Computed values

rhombohedral Ti8Ta6Al (R-3), (10-11) slab, 11.8 Å thick film; r²SCAN+SOC; electronic density of states near the Fermi level (within about 0.2 eV) 1.125 states/eV per atom
Pt7Ni2 (P-31m), (11-20) surface, 7.1 Å film; DFT-PBEsol; electronic density of states near the Fermi level (within about 0.2 eV) 1.769 states/eV per atom; spin polarization P close to the Fermi level -31.23 %; largest on-site spin moment 0.864 Bohr magnetons
monoclinic Fe2Co2Al7 (C2/m), (010) slab, 11.1 Å thick film; HSE03; electronic density of states near the Fermi level (within about 0.2 eV) 0.198 states/eV per atom; spin polarization P close to the Fermi level 13.18 %; largest on-site spin moment 2.553 Bohr magnetons
rhombohedral BaRhCu2 (R-3m), (11-20) slab, 4.3 Å thick film; rev-vdW-DF2; electronic density of states near the Fermi level (within about 0.2 eV) 0.617 states/eV per atom
monoclinic Hf3TaSe4Te4 (Cm), two-dimensional structure, thickness of 2 layers; r²SCAN+D3(BJ); electronic density of states near the Fermi level (within about 0.2 eV) 0.353 states/eV per atom
CoPt (R3m), (11-20) surface, 4.0 Å film; DFT-PBEsol; electronic density of states near the Fermi level (within about 0.2 eV) 1.431 states/eV per atom; spin polarization P close to the Fermi level -57.96 %; largest on-site spin moment 2.100 Bohr magnetons
NbWMo4 (Cmm2); DFT (r2SCAN); electronic density of states near the Fermi level (within about 0.2 eV) 0.472 states/eV per atom
cubic YScAuAg (F-43m), (110) slab, 4.9 Å thick film; DFT (r2SCAN) (remark: doubtful); electronic density of states near the Fermi level (within about 0.2 eV) 0.960 states/eV per atom
monoclinic V2PtNi8 (C2/m), (001) slab, 10.8 Å thick film; DFT-PBEsol; electronic density of states near the Fermi level (within about 0.2 eV) 1.188 states/eV per atom
tetragonal Co8Al (I4/mmm), (110) slab, 10.5 Å thick film; r²SCAN+rVV10; electronic density of states near the Fermi level (within about 0.2 eV) 0.632 states/eV per atom; spin polarization P close to the Fermi level -49.14 %; largest on-site spin moment 1.942 Bohr magnetons
hexagonal La6In2Al (P-62m), (10-10) slab, 21.9 Å thick film; DFT (LDA); electronic density of states near the Fermi level (within about 0.2 eV) 1.473 states/eV per atom
orthorhombic IrAl3 (Pnma), (110) slab, 7.8 Å thick film; DFT (LDA); electronic density of states near the Fermi level (within about 0.2 eV) 0.358 states/eV per atom
tetragonal Co2NiAl3 (P4/mmm), (101) slab, 10.7 Å thick film; EV93; electronic density of states near the Fermi level (within about 0.2 eV) 0.748 states/eV per atom
tetragonal MgScZr (I4mm), (100) slab, 8.0 Å thick film; DFT-PBEsol; electronic density of states near the Fermi level (within about 0.2 eV) 1.105 states/eV per atom
HfNi2Si2 (I4/mmm); DFT-PBEsol; electronic density of states near the Fermi level (within about 0.2 eV) 0.521 states/eV per atom
RhIn2 (Fm-3m), (111) surface, 10.9 Å film; mBEEF (remark: doubtful); electronic density of states near the Fermi level (within about 0.2 eV) 0.503 states/eV per atom
rhombohedral Co3Zn2Ge2 (R-3m), (0001) slab, 6.4 Å thick film; hybrid DFT (HSE06); electronic density of states near the Fermi level (within about 0.2 eV) 0.329 states/eV per atom
orthorhombic Ca2Ni2GaC (Immm); DFT-PBEsol; electronic density of states near the Fermi level (within about 0.2 eV) 0.433 states/eV per atom; Voigt–Reuss–Hill shear modulus 38.36 GPa; aggregate Young's modulus Y (VRH) 99.81 GPa; VRH Poisson's ratio 0.301; vL (polycrystal) 5.517 km/s; transverse elastic wave velocity in the polycrystal 2.944 km/s
hexagonal Co2PdNi (P-6m2), (11-20) slab, 6.4 Å thick film; vdW-DF2; electronic density of states near the Fermi level (within about 0.2 eV) 1.192 states/eV per atom; spin polarization P close to the Fermi level -73.83 %; largest on-site spin moment 1.934 Bohr magnetons
orthorhombic cobalt monogermanide (CoGe) (Pnma), (001) slab, 12.1 Å thick film; DFT (r2SCAN); electronic density of states near the Fermi level (within about 0.2 eV) 0.724 states/eV per atom
HfCoSi (Pnma), (010) surface, 3.8 Å film; DFT (LDA); electronic density of states near the Fermi level (within about 0.2 eV) 1.006 states/eV per atom
triclinic Ag5In4 (P-1), (010) slab, 9.1 Å thick film; DFT-PBEsol; electronic density of states near the Fermi level (within about 0.2 eV) 0.356 states/eV per atom
orthorhombic MnPt5 (Cmmm), (010) slab, 11.7 Å thick film; DFT-PBEsol; electronic density of states near the Fermi level (within about 0.2 eV) 1.101 states/eV per atom; spin polarization P close to the Fermi level 24.52 %; largest on-site spin moment 3.690 Bohr magnetons
tetragonal Au2Cu2SnBi (I4mm), (100) slab, 8.4 Å thick film; AM05 (remark: doubtful); electronic density of states near the Fermi level (within about 0.2 eV) 0.380 states/eV per atom